Computed values

Formula & Space group & Functional & Remark & Result \\
\hline
Li2Mg2TlGaO6 & C2, monoclinic & DFT (r2SCAN) & - & hole effective mass (harmonic mean over directions) 1.056 m0 \\
Al2TeS2 & Cc, monoclinic & TASK & - & hole effective mass (harmonic mean over directions) 1.093 m0 \\
Ti2SSeTe2 & R3m & r2SCAN+rVV10 & - & hole effective mass (harmonic mean over directions) 1.290 m0 \\
Ba5Bi2OSe & P4/mmm, tetragonal & DFT (r2SCAN) & - & hole effective mass (harmonic mean over directions) 0.236 m0 \\
Cd2TiSe2S2 & Fmm2, orthorhombic & DFT (r2SCAN) & - & hole effective mass (harmonic mean over directions) 0.892 m0 \\
ordered Sc0.625Al0.375N & Immm, orthorhombic & DFT-PBEsol & - & hole effective mass (harmonic mean over directions) 0.378 m0; Hill-averaged shear modulus G_H 166.5 GPa; aggregate Young's modulus Y (VRH) 399.3 GPa; Poisson's ratio (Hill) 0.199; longitudinal wave velocity of the polycrystalline aggregate 10.22 km/s \\
ScPdAs & F-43m, cubic & DFT-PBEsol & - & hole effective mass (harmonic mean over directions) 0.212 m0; Hill-averaged shear modulus G_H 43.72 GPa; aggregate Young's modulus Y (VRH) 117.0 GPa; elastic constant C11 156.8 GPa; elastic constant C12 102.9 GPa \\
K2MgI4 & I4/mmm, tetragonal & BLYP & - & hole effective mass (harmonic mean over directions) 1.438 m0 \\
ordered Cd0.25Zn0.5Hg0.25S0.25Te0.75 & Amm2, orthorhombic & hybrid DFT (HSE06) & - & hole effective mass (harmonic mean over directions) 0.202 m0; mixing energy relative to CdHg3STe3 and CdZn3STe3 in the Amm2 structure 8.329 meV atom⁻¹ \\
ordered Cd0.2Mg0.8S0.4Se0.6 & R3m, rhombohedral & r2SCAN-L & - & hole effective mass (harmonic mean over directions) 0.670 m0 \\
LuScGe2O7 & C2, monoclinic & DFT-PBEsol & doubtful & hole effective mass (harmonic mean over directions) 2.418 m0 \\
SrMg2Hf2O7 & I4/mmm & AK13 & - & hole effective mass (harmonic mean over directions) 1.901 m0 \\
RbScGeBr6 & P312, trigonal & vdW-DF-cx & - & hole effective mass (harmonic mean over directions) 2.515 m0 \\
ScSI & R-3m, rhombohedral & r2SCAN+D3(BJ) & - & hole effective mass (harmonic mean over directions) 0.753 m0 \\
Y3GaAlSb5 & R3m, rhombohedral & DFT (r2SCAN) & - & hole effective mass (harmonic mean over directions) 0.178 m0 \\
ordered MgGeAs0.5P1.5 & C2, monoclinic & DFT (r2SCAN) & - & hole effective mass (harmonic mean over directions) 0.284 m0; Hill-averaged shear modulus G_H 33.80 GPa; aggregate Young's modulus Y (VRH) 87.14 GPa; highest Gamma-point phonon wavenumber of the calculated cell 383.9 cm⁻¹; mixing energy relative to MgGeP2 and MgGeAs2 in the I-42d structure 2.484 meV atom⁻¹; Poisson's ratio (Hill) 0.289 \\